HSE06 predicts that Ruddlesden–Popper TiLaNaO4 has a cell length a of 3.749 Å, a cell parameter along the c axis of 13.10 Å, a ρ of 4.937 g/cm3, a nearest-neighbor distance averaged over all atoms of 2.050 Å and a shortest nearest-neighbor distance of 1.728 Å. In experiments on it, a = 3.8 Å.
PBEsol gives Al3GaBAs5 (Imm2, no. 44) a cell length a of 3.863 Å, a b of 3.864 Å, a cell parameter along the c axis of 28.02 Å, a ρ of 4.257 g/cm3, a nearest-neighbor distance averaged over all atoms of 2.366 Å and a shortest nearest-neighbor distance of 2.228 Å.
r2SCAN predicts that NbZrSi2As2 (P4mm, no. 99) has a cell length a of 3.551 Å and a cell parameter along the c axis of 8.144 Å.
r2SCAN predicts that lead replacing tin (Pb_Sn) (site 2 of 3) in Sn3Ge3Se5Te (P3m1, no. 156) (on 1 of 9 sublattice sites) has a cell length a of 4.111 Å, a cell parameter along the c axis of 22.03 Å, an average distance from the dopant site to its 6 nearest neighbors of 3.183 Å and a volumetric strain based on volume per atom of 0.523 %.
r2SCAN predicts that Al2Ag3Au3 (P-62m, no. 189) has a cell length a of 7.346 Å and a cell parameter along the c axis of 2.891 Å.
r2SCAN predicts that silver replacing gold (Ag_Au) (site 2 of 3) in Al3ZnAu4Sr2 (P-4m2, no. 115) (5% Ag-doped) has a cell length a of 4.533 Å, a cell parameter along the c axis of 10.38 Å, an average distance from the dopant site to its 4 nearest neighbors of 2.672 Å and a volumetric strain based on volume per atom of 0.132 %.
r2SCAN+D3(BJ) predicts that As substituting for Te in InGaSTe (P-6m2) (1 in 8) has a cell length a of 3.895 Å, a cell parameter along the c axis of 16.87 Å, an average distance from the dopant site to its 3 nearest neighbors of 2.576 Å and a volumetric strain based on volume per atom of -2.118 %.
r2SCAN gives SnAg3Y3Se8 (R-3m, no. 166) a cell length a of 8.191 Å and a cell parameter along the c axis of 19.71 Å.
r2SCAN predicts that mercury replacing zinc (Hg_Zn) in InZnSc6 (P4/mmm, no. 123) (on 1 of 4 sublattice sites) has a cell length a of 4.474 Å, a cell parameter along the c axis of 8.906 Å, an average distance from the dopant site to its 12 nearest neighbors of 3.151 Å and a volumetric strain based on volume per atom of 0.618 %.
r2SCAN+rVV10 predicts that calcium replacing titanium (Ca_Ti) in TiZrTe4 (P2/m, no. 10) (on 1 of 4 sublattice sites) has a cell length a of 6.615 Å, a b of 3.973 Å, a cell parameter along the c axis of 6.857 Å, an average distance from the dopant site to its 6 nearest neighbors of 3.056 Å and a volumetric strain based on volume per atom of 3.303 %.
r2SCAN predicts that CuMgP (P6_3/mmc, no. 194) has a cell length a of 3.902 Å and a cell parameter along the c axis of 7.041 Å.
r2SCAN predicts that Ga5AlN6 (Pm) has a cell length a of 5.482 Å, a b of 3.165 Å and a cell parameter along the c axis of 7.755 Å.
r2SCAN+D3(BJ) predicts that niobium replacing titanium (Nb_Ti) in TiHf4S10 (P-3m1, no. 164) (on 1 of 4 sublattice sites) has a cell length a of 3.593 Å, a cell parameter along the c axis of 29.18 Å, an average distance from the dopant site to its 6 nearest neighbors of 2.497 Å and a volumetric strain based on volume per atom of 0.005 %.
r2SCAN predicts that germanium replacing copper (Ge_Cu) in stannite ZnCu2SiTe4 (I-42m, no. 121) (on 1 of 10 sublattice sites) has a cell length a of 6.030 Å, a cell parameter along the c axis of 12.03 Å, an average distance from the dopant site to its 4 nearest neighbors of 2.860 Å and a volumetric strain based on volume per atom of 2.870 %.
HSE06 predicts that gallium replacing aluminum (Ga_Al) in AlMgNO (Pca2_1, no. 29) (6.25% Ga-doped) has a cell length a of 5.528 Å, a b of 6.357 Å, a cell parameter along the c axis of 5.065 Å, an average distance from the dopant site to its 4 nearest neighbors of 1.925 Å and a volumetric strain based on volume per atom of 0.321 %.
r2SCAN predicts that WTa6Ti (Pm-3, no. 200) has a cell length a of 5.232 Å.